DFT results

formula, space group, case, functional, result
HfNb2B4, Immm, "(100) facet, 7.9 Å thick film", r2SCAN+SOC, surface energy 3.42 J/m2
CaPd2Ga3, P6/mmm, "neutral Pd vacancy, 36-atom cell, from the pure elements", DFT (r2SCAN), formation energy 1.53 eV
Ag3Cu2Al3, P3m1, "V_Cu^{×} (next to 3 Al and 9 Cu), supercell of 32 atoms", DFT-LDA, density of states within about 0.4 eV of the Fermi level 0.301 states/eV per atom
InAu5Sb2, P21/m, -, DFT (PBEsol), volume 21.4 Å³/atom
InAg3Ga4S8, P4/m, -, DFT (r2SCAN), reflectance at 589 nm 25.50 %; refractive index at 589 nm 3.020; extinction coefficient at 589 nm 0.231; refractive index at 193 nm 2.092; extinction coefficient at 193 nm 1.721
NaSrLaBr6, P3, "La_i^{×}, supercell of 27 atoms", DFT (r2SCAN), largest shift of a host atom 1.603 Å
Ca2Rh, Fm-3m, "(111) facet, 15.7 Å thick film", r2SCAN+D3(BJ)-ATM+SOC, work function 2.60 eV
SrPtZn, P4/nmm, "(100) surface, 10.8 Å film", DFT (r2SCAN), mean distance to the nearest neighbour 2.752 Å; distance between the film's outermost nuclei 8.707 Å; shortest distance between two atoms 2.518 Å
LaAu2Ag2, I4/mmm, "(100) surface, 8.0 Å film", hybrid DFT (HSE06), calculated band gap 0.00 eV
MgSO4 (magnesium sulfate), I41/amd, "(110) facet, 7.0 Å thick film", r2SCAN+rVV10, electron affinity 2.38 eV
MgCd2Y4Ag, I4mm, -, DFT (r2SCAN), density 5.734 g/cm³; mean distance to the nearest neighbour 3.185 Å; lattice constant a 5.239 Å; lattice constant c 30.07 Å; mean distance from Mg to its 8 nearest neighbours 3.256 Å; mean distance from Cd to its 8 nearest neighbours 3.244 Å
BaH4P2O8, Pccn, "neutral H vacancy (site 2 of 2), 60-atom cell", DFT (r2SCAN), mean outward shift of the defect site's first shell of neighbours 0.189 Å; largest shift of a host atom 0.211 Å